- MoCl5 on Zn-precovered Mo(110) (14.3 Zn/nm²), simulation cell of 1.12 nm² in the surface plane: RPBE//rev-vdW-DF2 (remark: the same calculation in rev-vdW-DF2 missed its lab check on clean surfaces; an adsorbed state may be short-lived; it may split as it lands) shift in adsorption energy vs. the clean surface (positive if weaker) 2.82 eV
- additional O adatom on Ru(0001) already carrying 10.1 O atoms/nm², simulation cell of 1.59 nm² in the surface plane: optB88-vdW//rev-vdW-DF2 (remark: the same calculation in rev-vdW-DF2 missed its lab check on clean surfaces; the clean surface's cell may differ in width) shift in adsorption energy vs. the clean surface (positive if weaker) 0.81 eV
- Al(CH3)3* on Al/Ni-terminated NiAl(110) precovered with 7.5 CH3/nm², simulation cell of 0.94 nm² in the surface plane: optB88-vdW//rev-vdW-DF2 (remark: the same calculation in rev-vdW-DF2 missed its lab check on clean surfaces; it binds differently on the clean surface) shift in adsorption energy vs. the clean surface (positive if weaker) 0.20 eV
- SiH4 on the Si-terminated tetragonal MoSi2(112) surface at an initial Mo coverage of 19.4 atoms/nm², simulation cell of 1.24 nm² in the surface plane: r²SCAN+rVV10//rev-vdW-DF2 (remark: the same calculation in rev-vdW-DF2 missed its lab check on clean surfaces; the surface itself rearranges; it may split as it lands; it binds differently on the clean surface) shift in adsorption energy vs. the clean surface (positive if weaker) -2.58 eV
- Co(cyclo[CCHCHCHCH]) adsorbed on Si-terminated CoSi2(111) precovered with 2.0 Co(Cp) per nm², 1.49 nm² cell: r²SCAN+rVV10//rev-vdW-DF2 (remark: the same calculation in rev-vdW-DF2 missed its lab check on clean surfaces; the clean surface's cell may differ in width) shift in adsorption energy vs. the clean surface (positive if weaker) 0.40 eV
- Rh(C5H7O2)2 adsorbed on Si-modified Rh(111) (15.9 Si adatoms per nm²), 1.57 nm² cell, acac: acetylacetonate: RPBE//rev-vdW-DF2 (remark: the same calculation in rev-vdW-DF2 missed its lab check on clean surfaces; it binds differently on the clean surface) shift in adsorption energy vs. the clean surface (positive if weaker) -1.54 eV
- RhCl(CO)2* on Al/Rh-terminated RhAl(110) precovered with 11.9 H*/nm², simulation cell of 1.01 nm² in the surface plane: rev-vdW-DF2 (remark: this method missed its lab check on clean surfaces; an adsorbed state may be short-lived; it may split as it lands) shift in adsorption energy vs. the clean surface (positive if weaker) 0.34 eV
- CH3 adsorbed on Ir(111) precovered with 1.9 (EtCp) per nm², 1.61 nm² cell: optB88-vdW//rev-vdW-DF2 (remark: the same calculation in rev-vdW-DF2 missed its lab check on clean surfaces; the clean surface's cell may differ in width) shift in adsorption energy vs. the clean surface (positive if weaker) 0.06 eV
- AlH3(N(CH3)3) adsorbed on Al-terminated Al3Ta(110) precovered with 3.6 N(CH3)2 per nm², simulation cell of 1.4 nm² in the surface plane: r²SCAN+rVV10//rev-vdW-DF2 (remark: the same calculation in rev-vdW-DF2 missed its lab check on clean surfaces; an adsorbed state may be short-lived; it binds differently on the clean surface) shift in adsorption energy vs. the clean surface (positive if weaker) 1.27 eV
- atomic Al adsorbed on Al-terminated θ-CuAl2(001) precovered with 2.7 dmap per nm², 1.83 nm² cell, dmap: 1-dimethylamino-2-propoxide: r²SCAN+rVV10//rev-vdW-DF2 (remark: the same calculation in rev-vdW-DF2 missed its lab check on clean surfaces; the surface itself rearranges; the search may have missed a lower arrangement of the layer; the clean surface's cell may differ in width) shift in adsorption energy vs. the clean surface (positive if weaker) 0.20 eV
- Si2H6 adsorbed on Si-terminated NiSi2(111) precovered with 3.3 acac per nm², 1.54 nm² cell, acac: acetylacetonate: optB88-vdW//rev-vdW-DF2 (remark: the same calculation in rev-vdW-DF2 missed its lab check on clean surfaces; the clean surface's cell may differ in width) shift in adsorption energy vs. the clean surface (positive if weaker) -0.01 eV
- Ni(acac)2 adsorbed on Ni/Si-terminated NiSi(111) precovered with 2.6 Si per nm², 1.54 nm² cell, acac: acetylacetonate: rev-vdW-DF2 (remark: this method missed its lab check on clean surfaces; it binds differently on the clean surface) shift in adsorption energy vs. the clean surface (positive if weaker) 0.77 eV
- Co(tmeda)Cl2 adsorbed on Co/Si-terminated CoSi(100) precovered with 16.6 Si per nm², 1.56 nm² cell, tmeda: tetramethylethylenediamine: r²SCAN+rVV10//rev-vdW-DF2 (remark: the same calculation in rev-vdW-DF2 missed its lab check on clean surfaces; the surface itself rearranges; the layer rearranges into a lower form than its reference; an adsorbed state may be short-lived; the energy of spin polarization is rev-vdW-DF2's; the slab's lower magnetic state isn't used; it binds differently on the clean surface) shift in adsorption energy vs. the clean surface (positive if weaker) 1.01 eV
- SiH3CH3 adsorbed on Si-terminated IrSi(011) (axes b < a < c) precovered with 3.2 (Cp) per nm², simulation cell of 1.57 nm² in the surface plane: RPBE//rev-vdW-DF2 (remark: the same calculation in rev-vdW-DF2 missed its lab check on clean surfaces; it may split as it lands; the clean surface's cell may differ in width) shift in adsorption energy vs. the clean surface (positive if weaker) 0.04 eV